Task: estimate the DFT (r2SCAN) result for CsBa<sub>2</sub>Mn<sub>2</sub>H<sub>11</sub> (I4/mmm, #139).
Answer: spectral reflectance R(λ) at 450 nm 9 %, spectral reflectance R(λ) at 550 nm 18 %, spectral reflectance R(λ) at 633 nm 14 % and spectral reflectance R(λ) at 650 nm 14 %

Task: estimate the hybrid DFT (HSE06) result for EuGdAuTe<sub>3</sub> (P2<sub>1</sub>/m, #11).
Answer: theoretical minimum direct band gap 0.55 eV

Q: What does DFT (r2SCAN) give for Ag<sub>2</sub>CdGaF<sub>8</sub> (P2/m, #10)?
A: The m(Ag) is 0.33 Bohr magnetons.

Q: What does DFT (r2SCAN) give for NbFePt<sub>4</sub> (C2/m, #12)?
A: The elastic stiffness constant C<sub>46</sub> is -33.9 GPa.

Q: What does DFT (r2SCAN) give for ordered MgGa<sub>2.5</sub>Al<sub>0.5</sub> (Pbam, #55)?
A: The interband contribution to ε<sub>2</sub> at 0.5 eV is 187, the interband contribution to ε<sub>2</sub> at 0.75 eV is 92, the interband contribution to ε<sub>2</sub> at 1 eV is 75, the interband contribution to ε<sub>2</sub> at 1.25 eV is 80, the interband contribution to ε<sub>2</sub> at 1.5 eV is 42 and the interband contribution to ε<sub>2</sub> at 2 eV is 19.

Q: What does r²SCAN+rVV10 give for C<sub>10</sub>H<sub>10</sub>Ag<sub>3</sub>N<sub>3</sub>O<sub>12</sub>S<sub>2</sub> (Pc, #7)?
A: The dE_g/dP is -60.1 meV/GPa, the theoretical hydrostatic deformation potential of the gap (dE_g/dlnV) is 1.52 eV, the theoretical hydrostatic deformation potential of the lowest direct gap (dE/d ln V) is 1.19 eV and the hydrostatic bulk modulus is 25.3 GPa.

Q: What does r²SCAN+rVV10 shifted to the HSE06 gap give for C<sub>15</sub>H<sub>15</sub>NO (P2<sub>1</sub>, #4)?
A: The index of refraction at 24° to the a-axis for a wavelength of 589 nm is 1.74, the refractive index along the b axis at 589 nm is 1.78 and the refractive index at 42° from [001] at a wavelength of 589 nm is 1.80.

Q: What does DFT (r2SCAN) give for YPdPb (P-62m, #189)?
A: The maximum ρλ over the transport axes is 66.1 ×10⁻¹⁶ Ω m².

Q: What does DFT (r2SCAN) give for Ba4Ag5Au2 (P2/m)?
A: The width of the photon-energy range with hyperbolic dispersion is 0.00 eV and the mean imaginary part of the interband dielectric function from 800 to 2500 nm is 29.

Q: What does DFT (r2SCAN) give for HfW<sub>2</sub>Fe<sub>9</sub> (R-3m, #166)?
A: The m(Hf) is -0.38 Bohr magnetons and the m(W) is -0.13 Bohr magnetons.

Q: What does r²SCAN shifted to the HSE06 gap give for Ta<sub>2</sub>Co<sub>2</sub>AlSb (I-42d, #122)?
A: The long-wavelength index of refraction is 4.32, the clamped-ion dielectric permittivity ε(∞) is 18.7, the refractive index at 589 nm is 5.82, the long-wavelength Δn is 0.013, the birefringence at a wavelength of 589 nm is 0.176 and the lowest photon energy with direct absorption coefficient α<sub>dir</sub> ≥ 1 μm⁻¹ is 1.66 eV.

Q: What does DFT (r2SCAN) give for Y<sub>2</sub>Rh<sub>5</sub>Al<sub>2</sub>Sn (P4/mbm, #127)?
A: The average QTAIM charge of Y is 1.72 e, the average QTAIM charge of Rh is -1.50 e, the average QTAIM charge of Al is 1.81 e and the average QTAIM charge of Sn is 0.44 e.